Calculated properties

## Ag2Rh3O8 (No. 12)
DFT (r2SCAN) results
Ag-site V_zz: 4.81 ×10²¹ V/m²
electric field gradient asymmetry η at the silver nucleus: 0.51

## SrAl3 (No. 59)
DFT (r2SCAN) results
Sr-site V_zz: -2.31 ×10²¹ V/m²
electric field gradient asymmetry η at the strontium nucleus: 0.35
abs(C_Q) for Sr: 17.0 MHz
highest ν_NQR(Sr): 2.81 MHz

## Tl2CuMgCl5 (No. 36)
r²SCAN+rVV10 results
Cu-site V_zz: 6.93 ×10²¹ V/m²
electric field gradient asymmetry η at the copper nucleus: 0.25
abs(C_Q) for Cu: 36.9 MHz
highest ν_NQR(Cu): 18.6 MHz
Mg-site V_zz: 0.54 ×10²¹ V/m²
electric field gradient asymmetry η at the magnesium nucleus: 0.65

## La2SnO5 (No. 55)
DFT (r2SCAN) results
La-site V_zz: 8.34 ×10²¹ V/m²
electric field gradient asymmetry η at the lanthanum nucleus: 0.36
abs(C_Q) for La: 41.5 MHz
highest ν_NQR(La): 8.78 MHz
Sn-site V_zz: 11.4 ×10²¹ V/m²
electric field gradient asymmetry η at the tin nucleus: 0.28

## KScGeBr6 (No. 163)
r²SCAN+rVV10 results
Br-site V_zz: -14.4 ×10²¹ V/m²
electric field gradient asymmetry η at the bromine nucleus: 0.45
abs(C_Q) for Br: 108 MHz
highest ν_NQR(Br): 55.7 MHz

## MnS2 (No. 58)
DFT (r2SCAN) results
Mn-site V_zz: 1.45 ×10²¹ V/m²
electric field gradient asymmetry η at the manganese nucleus: 0.27
abs(C_Q) for Mn: 11.6 MHz
highest ν_NQR(Mn): 3.43 MHz
S-site V_zz: -4.29 ×10²¹ V/m²
electric field gradient asymmetry η at the sulfur nucleus: 0.85

## Rb2BeSiTe4 (No. 70)
r²SCAN+rVV10 results
Rb-site V_zz: 2.67 ×10²¹ V/m²
electric field gradient asymmetry η at the rubidium nucleus: 0.36
abs(C_Q) for Rb: 8.62 MHz
highest ν_NQR(Rb): 4.41 MHz
Be-site V_zz: 0.061 ×10²¹ V/m²
electric field gradient asymmetry η at the beryllium nucleus: 0.03

## KNaNbOF5 (No. 129)
DFT (r2SCAN) results
O-site V_zz: -4.91 ×10²¹ V/m²
electric field gradient asymmetry η at the oxygen nucleus: 0.00
abs(C_Q) for O: 3.04 MHz
highest ν_NQR(O): 0.911 MHz